First-principles data

C at the coincidence interface of Cu(111) with two sheets of 2H-MoS2, solute coverage 1 atom per 1.04 nm², 19:12 coincidence cell, 6.6° rotation, MoS2 strained -0.2% and -0.2%
functional: RPBE+D4
remark: not checked against measurements; an idealized interface, with no sites tried inside the MoS2
ΔE_seg for the lowest-energy segregation site, bulk Cu interstitial reference (negative = attractive): -0.22 eV

zinc-blende InSb [F-43m], interstitial C
functional: DD-RSH-CAM
remark: an unsure finite-size correction; a lower state may be missing; spin-orbit coupling matters here, and is left out; this method missed its lab check
transition level ε(0/+) measured from the VBM: 0.29 eV
transition level ε(0/+) measured down from the CBM: 0.15 eV

additional C atom in a-Ta2N, single model cell, deepest site, distances to Ta of 2.15, 2.16, 2.18, 2.22, 2.25, 2.30 Å
functional: DFT-r2SCAN
remark: a most stable site has a host atom moved to another place, and a lower one may have been missed; a learned potential made the glass
ν_min of the three C modes (host fixed): 515 cm⁻¹
frequency of the second-lowest of the three carbon vibrational modes with the host held fixed: 648 cm⁻¹
vibrational frequency ν_max of C (highest of 3 modes, fixed host): 697 cm⁻¹

m-hafnium(IV) oxide, Lu at the Hf position (LuHf), charge -1, atom: O with 2 Hf at 2.00 to 2.08 Å and 1 Lu at 2.14 Å, 2.1 Å from the defect
functional: PBEsol ΔSCF on r2SCAN geometries
remark: such values missed their lab check
oxygen 1s core-electron binding energy minus its value at the same site in the defect-free lattice: -0.52 eV
O 1s BE shift referenced to the mean over O sites in the pristine host: -0.75 eV